| compound | symmetry | system | functional | remark | result |
|---|---|---|---|---|---|
| reaction W((CH3)3CN)2(N(CH3)2)2(g) + H2(g) → W(s) + 2 CH3C(CH2)CH3(g) + 2 CH3NCH2(g) + 2 NH3(g) | - | - | rev-vdW-DF2 | this method missed its lab check, putting depositions too far uphill | ZPE-uncorrected reaction energy (electronic energies only) 2.70 eV; Δ_rG at 200 °C, p_i = 1 bar for every gas -0.64 eV; Δ_rG at 300 °C, p_i = 1 bar for every gas -1.30 eV; Δ_rG at 400 °C, p_i = 1 bar for every gas -1.96 eV |
| a-InGaO (In:Ga = 2:1) | - | O atom (bonded to 3 In; 2.71 Å from the defect) at interstitial H (charge -1; as H on metal; nearest metals In at 1.9 Å, In at 2.0 Å, In at 2.4 Å, Ga at 2.7 Å and Ga at 3.2 Å) | DFT (r2SCAN) | not checked against measurements; a learned potential made the glass; usually not the lowest form at this charge; without the cell's charged background, about 0.2 eV higher per unit of positive charge; with the core hole its sign may differ | initial-state O 1s core-level binding energy shift relative to the O average in the defect-free film -0.49 eV; O 1s BE shift (initial state only, same atom, defective minus pristine) -0.08 eV |
| a-InGaO (In:Ga = 3:1) | - | O atom (bonded to 4 In; to 3 In without the defect; 2.84 Å from the defect) at interstitial H (charge -1; as H on metal; nearest metals In at 1.8 Å, In at 2.0 Å, Ga at 2.4 Å, In at 2.9 Å and In at 3.5 Å) | DFT (r2SCAN) | not checked against measurements; a learned potential made the glass; usually not the lowest form at this charge; includes a lasting rearrangement of the glass; without the cell's charged background, about 0.2 eV higher per unit of positive charge; with the core hole its sign may differ | initial-state O 1s core-level binding energy shift relative to the O average in the defect-free film 0.17 eV; O 1s BE shift (initial state only, same atom, defective minus pristine) 0.29 eV |
| bare Cu(100) | - | ordered monolayer of the phosphonic acid C8H19O3P (R-PO(OH)2 → RPO3* + H2, R = octyl), 3.94 molecules per nm², 1 per cell | rev-vdW-DF2 | this kind of calculation missed its lab check; such tilts were far too large | polar angle of the tail axis measured from the substrate normal 43 ° |
| reaction Ir(EtCp)(cod)* → Ir(cod)* + (EtCp)* on Ir(111) precovered with 5.6 NH per nm² | - | 1.61 nm² cell, cod: 1,5-cyclooctadiene | r2SCAN+rVV10//rev-vdW-DF2 | the same calculation in rev-vdW-DF2 missed its lab check on clean surfaces' barriers; the layer has a lower arrangement that the search missed; the layer rearranges into a higher form than its reference, and a lower one may exist; the search may have missed a lower arrangement of the layer; the path may rise further; only an estimate, as no saddle converged | E_a from the adsorbed reactant 2.08 eV; energy of the activated complex relative to the reactant in the gas phase 0.67 eV |
| Ru self-diffusion along the (11-24)[1-100] symmetric tilt grain boundary in hcp Ru | - | - | DFT (PBEsol) | the same calculation in r2SCAN missed its lab check | Q ∥ [1-100] (incl. any defect formation) 3.36 eV; Q ∥ [22-4-3] (incl. any defect formation) 2.84 eV; activation energy difference relative to bulk diffusion, along the easiest direction -2.72 eV |
| a-MoO₃ with 4.1 OH/nm² (Mo native oxide model) | - | reaction O-H* + Hf(OtBu)4 → O-Hf(OtBu)3* + tBuOH (Hf(OtBu)4 = tetrakis(tert-butoxo)hafnium), in-plane cell area 1.46 nm², pressure of the gas 10 Pa | transition-state theory on r2SCAN+rVV10 | not checked against measurements; a structure isn't fully relaxed; an upper limit; one patch of a glass that a learned potential made; with estimated vibrations | activation energy from the local Arrhenius slope for gaseous product desorption at 250 °C 0.58 eV; log10 of the prefactor of desorption of the gaseous product in s⁻¹ at 250 °C 13.6; common logarithm of k_des in s⁻¹ for the volatile product at 250 °C 7.9 |
| bare TiSi₂ (001) substrate (C54 phase) | - | C atom (bonded to H, N and C, and to Si of the surface) of intact adsorbed pyrrole, coverage = 0.64/nm2 | r2SCAN+rVV10 | the thin slab distorts; the surface is metastable, as it has a lower form | C-H bond distance 1.10 angstrom; C-N bond distance 1.51 angstrom; bonded C–C distance 1.53 angstrom; adsorbate–surface C–Si bond length 1.96 angstrom; vertical distance above the highest heavy atom of the adsorbate-free surface 1.9 angstrom |
| monoclinic hafnium oxide | - | nearest-neighbor Ti(Hf)–V(O) pair, charge 0, spin 1, on the O site with 3 Hf at a mean 2.08 Å, about C1 symmetry, nucleus: Hf with 6 O at 2.01 to 2.24 Å, 3.35 Å from the atom with the most spin | hybrid DFT (HSE06) | hardly checked against measurements for such a metal; the isotropic part lacks core polarization | ¹⁷⁷Hf Fermi contact hyperfine interaction 25.3 MHz; ¹⁷⁷Hf anisotropic hyperfine parameter b (A∥ = a + 2b) 4.11 MHz |
| the gas-phase ion-pair formation e⁻ + HfCl(OMe)3 → Hf(OMe)3⁺ + Cl⁻ + e⁻ | - | - | PBE0-D3(BJ)//ωB97X-D3(BJ) | not checked against measurements | thermochemical threshold E_th(0 K) 7.79 eV |
| SH⁻ + Nb DEA channel of gaseous Nb(SH) | - | - | r2SCAN-D4//ωB97X-D3(BJ) | not checked against measurements | thermochemical threshold E_th(0 K) 1.34 eV |
| H_i in a-Ga-Zn-O (Ga:Zn = 5:1) | - | site average, E_F at the conduction-band edge, referenced to ½H₂ | HSE06 (relaxed in HSE06) | a learned potential made the glass; not checked against measurements; some of its traps are shallow in r2SCAN, and may ionise in a larger cell | formation energy in charge state -1 0.39 eV |
| amorphous InGaZnO4 | - | Ga atom (with a share of the trapped electrons; neighbours O at 1.89, 1.93 and 1.93 Å; nearest metal In at 2.64 Å; 3.13 Å from the defect) at interstitial H (charge -1; as a hydroxyl; nearest metals Ga at 2.4 Å, Zn at 2.6 Å, In at 2.8 Å, Ga at 3.1 Å and Zn at 3.3 Å) | DFT (r2SCAN) | such values missed their lab check; a learned potential made the glass; metals trap two of the electrons, and in HSE06 such forms are almost never as stable as charge +1; includes a lasting rearrangement of the glass | quadrupole interaction constant C_Q of the ⁷¹Ga nucleus -19.6 MHz; electric field gradient asymmetry parameter 0.57 |
| In–As bond cleavage in In(OH)₂(H₂O)-AsH₂ (InAs cluster model) by acetic acid in aqueous solution | - | 3 added explicit waters, c(etchant) = 1 mol/L, via initial addition of the new group to the metal | ωB97M-V/C-PCM//B3LYP-D4 | this method missed its lab check; includes the metal's uptake of water; the metal may hold too few waters | free energy of intermediate 3 with respect to the isolated reactants at 25 °C (bond not yet cleaved, metal bearing a new group other than water) 9.5 kJ mol⁻¹; relative Gibbs energy of the post-reaction complex (25 °C, separated reactants as zero) -9.5 kJ mol⁻¹ |
| Al on the Ni site at the coincidence interface between NiAl(110) and O-terminated α-quartz SiO₂(0001) | - | 1.74 nm² per antisite atom, 15:8 surface unit cells, rotation angle 30°, misfit strains of 2.9% and 0.8% taken up by SiO₂ | DFT (r2SCAN) | not checked against measurements; an idealized interface, with no sites tried inside the SiO2; the partner has distorted; the conductor would break within itself first; the fracture surfaces are metastable; the bare oxygen-rich face may have a lower form | ΔE_seg^s, bulk NiAl substitutional site → NiAl fracture surface, antisite atom (negative if segregation is favored) -3.08 eV |
| wurtzite gallium nitride | No. 186 | nearest-neighbor Ge(Ga)–O(N) pair, charge 0, Cs symmetry, local vibrational mode: the only one, in a phonon gap | PBEsol at r2SCAN's lattice | its lab check passed, but had no case like this | harmonic vibrational frequency 340 1/cm |
| cleavage of the Si-N bond in Si(NH₂)₃-NHSiH₃ (Si3N4 cluster model) by aqueous F⁻ in the presence of NH₄⁺ | - | 3 additional explicit water molecules, 1 M preassociated etchant, associative pathway | ωB97M-V/SMD//B3LYP-D4 | this method missed its lab check | electronic energy of the reactant complex relative to the isolated reactants -41.9 kJ mol⁻¹; electronic energy of TS1 (Si–F bond formation) relative to the isolated reactants -15.7 kJ mol⁻¹; electronic energy of formation of the first intermediate (adduct) from the isolated reactants -37.0 kJ mol⁻¹; ΔE(TS2, H transfer) relative to separated reactants -15.8 kJ mol⁻¹; E_elec rel. to isolated reactants (2nd intermediate, adduct) -44.5 kJ mol⁻¹; ΔE(TS3, Si–N cleavage) relative to isolated reactants -39.3 kJ mol⁻¹ |
| amorphous oxide with a metal composition of In:Ga:Zn = 1:3:6 | - | Zn atom (bonded to 4 O at 1.97 to 2.04 Å), quenched sample no. 3, free of defects | DFT (r2SCAN) | such values missed their lab check; a learned potential made the glass | ⁶⁷Zn quadrupolar coupling constant C_Q 18.2 MHz; electric field gradient asymmetry parameter 0.18 |
| intermediate 2 of the aqueous Si(NH₂)(OH)₂-N(SiH₃)₂ + OH⁻ reaction (silicon nitride cluster model, Si–N cleavage) | - | 3 further explicit waters, etchant at 1 mol/L, associative path; at this point: adduct | ωB97M-V/SMD//B3LYP-D4 | - | WBI of the Si–N bond to the leaving group 0.62; IAO atomic charge at the Si centre 1.81 e; leaving-nitrogen IAO charge -1.35 e |
| amorphous In-Ga-Zn oxide (In:Ga:Zn = 4:1:1) | - | O atom (bonded to 4 In; 2.88 Å from the defect) at an O vacancy holding one H (charge +1; as H on metal; the missing O was bonded to 3 In and 1 Zn; nearest metals Zn at 1.9 Å, In at 2.1 Å, In at 2.2 Å, In at 2.4 Å and In at 3.6 Å) | LAK on r2SCAN geometries | such values missed their lab check; a learned potential made the glass | nuclear quadrupole coupling constant C_Q of ¹⁷O 1.29 MHz |
| polar orthorhombic (Pca21) HfO2 with In on 12.5% of the cation sites and compensating vacancies on 3.12% of the O sites | - | stress-free, one quasi-random Hf28In4O62 cell, uniform polarization reversal with the polar and spacer layers swapping roles | DFT (PBEsol) | the same calculation in r2SCAN+rVV10 missed its lab check; real films switch at far lower fields | intrinsic E_c from the steepest slope of the path (forward) 11.7 MV/cm; intrinsic coercive field for backward switching, from the steepest slope of the energy path 14.7 MV/cm |
| orthorhombic Al₃Hf₂ | No. 43 | r2SCAN-optimized geometry with lattice parameters c < a < b | LAK | - | specific Sharvin conductance, (111) plane 0.451 ×10¹⁵ S/m² |
| amorphous oxide with a metal composition of In:Ga:Zn = 2:3:1 | - | Zn atom (bonded to 4 O; to 5 O without the defect; 2.54 Å from the defect) at interstitial H (charge -1; as a hydroxyl; nearest metals Zn at 2.5 Å, Ga at 2.6 Å, In at 2.8 Å, In at 2.9 Å and In at 3.0 Å) | LAK on r2SCAN geometries | such values missed their lab check; a learned potential made the glass; metals trap two of the electrons, and in HSE06 such forms are almost never as stable as charge +1; includes a lasting rearrangement of the glass; the sign means little, as η is near 1 | ⁶⁷Zn quadrupolar coupling constant C_Q 22.5 MHz |
| H-passivated Si(111) surface with one H bonded to each top-layer Si | - | band of the N-C stretch of CH3 bonded to N (mixed with the C-C stretch of CH3 bonded to C; 3 modes per cell) at the reacting site after the step Si-H* + Hf(NEtMe)4 → Si-Hf(NEtMe)3* + HNEtMe, A_cell = 1.2 nm² | r2SCAN+rVV10 | not checked against measurements; this method's intensities are noisy on Si and Ge, and weak ones by twofold or more; the product may have lower forms | out-of-plane IR intensity per cell 7.9 km/mol |
| gaseous MeSH | - | name: methanethiol | ωB97M-V//ωB97X-D3(BJ) | - | ΔE_relax (cation, neutral geometry → cation geometry) -0.04 eV |
| clean Pt(111) | - | one impact of a neutral 6.8 eV Xe atom, incidence angle 30° from the surface normal, impact parameters 2.00 and 1.15 Å to two top-layer Pt atoms, slab at 0 K, depth measured from the topmost host atom, positive inward | r2SCAN molecular dynamics | one trajectory, not a mean | net potential-energy increase ΔE_p after 160.7 fs 2.54 eV; net potential-energy increase ΔE_p after 190.7 fs 2.28 eV; net potential-energy increase ΔE_p after 220.7 fs 2.54 eV; net potential-energy increase ΔE_p after 280.7 fs 2.30 eV; net potential-energy increase ΔE_p after 310.7 fs 1.92 eV; net potential-energy increase ΔE_p after 352.7 fs 1.37 eV |
| the gas-phase dissociative ionization e⁻ + GaH → Ga + H⁺ + 2 e⁻ | - | - | ωB97M-V//ωB97X-D3(BJ) | not checked against measurements | thermochemical threshold E_th(0 K) 16.25 eV |
| adsorption structure of CF₃COOH on bare, non-hydroxylated α-Al₂O₃(0001) | - | coverage 0.73 per nm², reacted: split into C2O2F3 (on Al) and H (on O), 1 O-H bond opened | HSE06-D3//r2SCAN+rVV10 | not checked against measurements; other products may be lower | reactive adsorption energy from the gas (negative if exothermic) -2.49 eV |
| CH₃CHCH₂ on the mixed nitrogen/titanium-terminated TiN (100) surface | - | - | rev-vdW-DF2 | - | maximum C–H bond distance in the adsorbate 1.11 angstrom; length of the longest C-C bond within the adsorbed species 1.50 angstrom |
| cubic indium phosphide | No. 216 | Cu(In) center, q = -2, defect density 1×10²⁰ cm⁻³, without phonon-carrier scattering | r2SCAN + T-matrix and Boltzmann transport | this method missed its lab check on dopants that give free carriers; the defect's scattering is probably a little low; the change in the bonds probably reaches beyond the atoms calculated | reduction in lattice thermal conductivity at room temperature 39 %; additional thermal resistivity at room temperature 10 m K/kW |
| gas-phase reaction CoCp(CO) + SiF(OH)(OSiH3)2 → CoH(OSiF(OSiH3)2)Cp(CO) | - | second reactant: a molecular model of a silanol beside a fluoride; surface modeled: silica | transition-state theory with Eckart tunneling on r2SCAN-D4//ωB97X-D3(BJ) | not checked against measurements; needs a change of spin, so may be far slower | singlet-channel log₁₀[k_∞(100 °C)/(cm³ molecule⁻¹ s⁻¹)] -22.2; singlet-channel log₁₀[k_∞(200 °C)/(cm³ molecule⁻¹ s⁻¹)] -21.4; singlet-channel log₁₀[k_∞(300 °C)/(cm³ molecule⁻¹ s⁻¹)] -20.8; singlet-channel log₁₀[k_∞(400 °C)/(cm³ molecule⁻¹ s⁻¹)] -20.3 |
| HfSiO4 | I41/amd | vacancy of Hf, net spin 0 μB at charge 0 and 1 μB at charge -1 | DFT (r2SCAN) | one charge is never the lowest (negative U); such values missed their lab check | E(q = -1, R_eq of q = 0) − E(q = -1, R_eq of q = -1) 4.08 eV |